PBEsol run on Rb2BrI (space group P4/mmm) finished: calculated largest energy gap near the Fermi level = 3.927 eV, calculated HOMO-LUMO gap = 3.927 eV